Simulation summary

Li5CoIr3 (space group P-62m) by DFT-r2SCAN → volume 11.8 A^3/atom
monoclinic Cr$_2$F$_7$Sn (space group P2) by DFT-r2SCAN → volume 13.5 A^3/atom
cubic ordered Hf$_{0.5}$Ti$_{0.5}$F$_3$ (space group Fm$\bar{3}$m) by DFT-r2SCAN → volume 17.3 A^3/atom
Cu3HfTa3O12 (space group R3c) by DFT-r2SCAN → volume 11.6 A^3/atom
trigonal Cu$_2$Ir$_9$Pt$_{12}$Zn$_4$ (space group P$\bar{3}$1m) by DFT (LDA) → volume 13.9 A^3/atom
hexagonal Nb$_7$O$_{14}$Sr$_3$ (space group P$\bar{6}$), no spin by DFT-r2SCAN → volume 13.8 A^3/atom
CsLa2PS2 (space group R-3m) by r2SCAN+rVV10 → volume 30.7 A^3/atom
rhombohedral Al$_4$As$_4$MgS (space group R3m) by DFT-r2SCAN → volume 22.9 A^3/atom
cubic In$_2$LiNi (space group Fm$\bar{3}$m) by r2SCAN+rVV10 → volume 15.8 A^3/atom
trigonal Bi$_2$SbSe$_3$ (space group P$\bar{3}$m1) by r2SCAN+rVV10 → volume 29.6 A^3/atom
tetragonal Cs$_2$Li$_4$NaSbTe$_2$ (space group P4/nmm) by HSE06+D3 → volume 26.1 A^3/atom
CaY2HfSe6 (space group Pmn21) by r2SCAN+rVV10 → volume 23.6 A^3/atom
monoclinic O$_6$Si$_2$Ti (space group C2) by DFT-r2SCAN → volume 14.3 A^3/atom
monoclinic IrNi$_3$O$_8$ (space group P2/m) by DFT-r2SCAN → volume 9.3 A^3/atom
orthorhombic As$_6$HgSi$_3$Zn$_2$ (space group Pna2$_1$) by DFT-r2SCAN → volume 22.3 A^3/atom
orthorhombic KPd$_2$ (space group Cmcm) by DFT-r2SCAN → volume 22.9 A^3/atom